Simulation summary

formula; space group; system; theory; remark; substitutional energy [eV]
Ba2O6ScZr; Fm-3m, no. 225; Mo-for-Zr substitution, 1 out of 4; MS0; doubtful: it includes the strain energy of another functional's geometry; 0.1
AgInSe2; R-3m, no. 166; As-for-In substitution, 1 out of 7; GGA-PBEsol; -; 0.8
S2Se2VW; P1, no. 1; As-for-S substitution (site 4 of 4), 1 out of 8; r2SCAN+D3(BJ); -; 2.1
CuS3SnY; Ama2, no. 40; Mg-for-Cu substitution, 1 out of 6; r²SCAN; -; -0.3
ordered PbSnSe1.5Te0.5; Pmmm, no. 47; Ga-for-Sn substitution, 1 out of 8; GGA-PBEsol; doubtful; 0.4
Ag4As2Ba; P4_2/mnm, no. 136; S-for-As substitution, 1 out of 8; HSE06; -; -0.6
ordered In0.25Ga0.25Al0.5N; I-42m, no. 121; Si-for-Al substitution, 1 out of 8; AM05; doubtful: it includes the strain energy of another functional's geometry; 1.6
GeNi2Sr; P6_3/mmc, no. 194; Ag-for-Ni substitution, 1 out of 16; HSE06; -; 0.8
chalcopyrite AgAlS2; -; Hf-for-Ag substitution, 1 out of 8; mBEEF; doubtful: it includes the strain energy of another functional's geometry; 2.4
BaAuCu; P-6m2; Zn substituting for Au, 1 in 8; r²SCAN; -; 1.1
Cr2O8RbSc; C2/m, no. 12; S-for-O substitution (site 1 of 3), 1 out of 24; r2SCAN+rVV10; doubtful: it includes the strain energy of another functional's geometry; 2.9
CuF6Sb; P-31c, no. 163; Zn-for-Cu substitution, 1 out of 6; LDA; doubtful: it includes the strain energy of another functional's geometry; -2.7
Na2ScSbTe4; P2/m; Sn substituting for Sb, 1 in 4; PET-OMat-S (machine-learned potential); -; -0.2
CuGaTe4Zn2; I-42m, no. 121; Bi-for-Te substitution, 1 out of 16; PET-OMAD-S (machine-learned potential); -; 1.4
AuNa3O2; P4_2/mnm, no. 136; Mn-for-Au substitution, 1 out of 8; GGA-PBEsol; -; -0.3
Cu2HgS2SiTe2; C2, no. 5; Ag-for-Cu substitution, 1 out of 8; r²SCAN; -; 0.2
Al5Mo; P6_322, no. 182; Bi-for-Mo substitution, 1 out of 8; PET-OMAD-S (machine-learned potential); -; 4.1
NbVCo2; P4/mmm; Zn substituting for Co, 1 in 16; GGA-PBEsol; -; 0.7
BaBiCaCuO5; P4mm, no. 99; N-for-O substitution (4-fold site), 1 out of 20; MACE-MPA-0 (machine-learned potential); -; 4.3
GaInO4Zn; R3m, no. 160; Sr-for-In substitution, 1 out of 4; PET-OMat-S (machine-learned potential); -; -0.7
Cu6Ga6Y; C2/m, no. 12; Zn-for-Ga substitution (site 3 of 3), 1 out of 12; r²SCAN; -; 0.1
CGe6Si5; Pm, no. 6; As-for-Ge substitution (site 2 of 6), 1 out of 12; LDA; doubtful: it includes the strain energy of another functional's geometry; 0.2
Sc2MoSi2; P4/mbm; Lu substituting for Sc, 1 in 12; GGA-PBEsol; -; 0.2
wurtzite-derived BeN2Si; -; Rh-for-Si substitution, 1 out of 8; r²SCAN; -; 7.5
Sr2CaO3; P-3m1; Ba substituting for Sr, 1 in 8; HSE06; doubtful: it includes the strain energy of another functional's geometry; 0.8
Cr3Mn2V3; Pmmm, no. 47; Sn-for-Cr substitution (next to 2 Cr and 6 V), 1 out of 12; r²SCAN; -; 1.2
HfN6Nb3Ta2; P-6m2, no. 187; Zr-for-Ta substitution, 1 out of 8; r2SCAN+D3(BJ); -; -1.1
A15 CoV3; -; Li-for-Co substitution, 1 out of 8; r2SCAN+rVV10; -; 2.7
Ta4NbCN4; P3m1; Mo substituting for Nb, 1 in 4; LDA; doubtful: it includes the strain energy of another functional's geometry; 0.2
SrCaZn2Sn2; P3m1; Ba substituting for Sr, 1 in 4; r²SCAN; doubtful: it includes the strain energy of another functional's geometry; 0.0
infinite-layer CuO2Sr; P4/mmm, no. 123; Re-for-Sr substitution, 1 out of 8; HSE06; doubtful: it includes the strain energy of another functional's geometry; 4.2
chalcopyrite CuAlSe2; I-42d; Ir substituting for Al, 1 in 10; r2SCAN+D3(BJ)-ATM; doubtful: it includes the strain energy of another functional's geometry; 3.8